{"compound": "SiSn", "space_group": "P63mc", "method": "MACE-MPA-0 (machine-learned potential)", "V/N [Å^3/atom]": 27.3}
{"compound": "SnC9Si2", "space_group": "P-4m2", "method": "GGA-PBEsol", "V/N [Å^3/atom]": 8.6}
{"compound": "C10H16N2O3Se4", "space_group": "C2/c", "method": "r2SCAN+D3(BJ)", "average distance from the Se site to its first coordination shell [Å]": 1.859}
{"compound": "thallium lead triiodide", "space_group": "Pnma", "method": "LDA", "remark": "doubtful: it includes the strain energy of another functional's geometry", "E_f [eV atom⁻¹]": -0.85}